DFT results

1. Ba2CaPbNb4O12 in #139: SevenNet-0 (machine-learned potential) (remark: doubtful: the cell and its end members may not have kept one structure) enthalpy of mixing ΔH_mix from the P4/mmm end members BaCaNb2O6 and BaPbNb2O6 0.995 meV/atom